AM05 run on Au2 Ge4 Hf1 Zr1 [P4mm], neutral antisite Au on the Hf sublattice, 32-atom supercell, referenced to the pure elements (remark: doubtful: it includes the strain energy of another functional's geometry) finished: energy of formation = 2.98 eV
MACE-MPA-0 (machine-learned potential) run on Pt3 S1 Se7 Sn1 [P3m1], neutral Pt vacancy defect (site 1 of 3), 36-atom supercell, referenced to the pure elements (remark: doubtful: it includes the strain energy of another functional's geometry) finished: energy of formation = 2.88 eV
r²SCAN run on Ga1 O1 Y3 [Pm-3m], neutral antisite Ga on the Y sublattice, 40-atom supercell, referenced to the pure elements finished: energy of formation = 1.31 eV
BEEF-vdW run on As6 Ga5 In2 Sb1 [Cm], neutral As vacancy defect (site 4 of 6), 42-atom supercell, referenced to the pure elements (remark: doubtful: it includes the strain energy of another functional's geometry) finished: energy of formation = 2.12 eV
MACE-MPA-0 (machine-learned potential) run on InGa2Al2N5 [Imm2], neutral Ga vacancy, 30-atom cell, from the pure elements finished: energy of formation = 7.04 eV
vdW-DF-C09 run on In5 Ru1 Y1 [P4/mmm], neutral native Y interstitial, 28-atom supercell, referenced to the pure elements (remark: doubtful: it includes the strain energy of another functional's geometry) finished: energy of formation = -0.63 eV
HSE run on As4 Ga3 In3 N2 [Cm], neutral As vacancy defect (site 1 of 3), 36-atom supercell, referenced to the pure elements (remark: doubtful: it includes the strain energy of another functional's geometry) finished: energy of formation = 2.40 eV
MACE-MPA-0 (machine-learned potential) run on Al2 Ga3 In1 P6 [C2], neutral native In interstitial, 36-atom supercell, referenced to the pure elements finished: energy of formation = 2.99 eV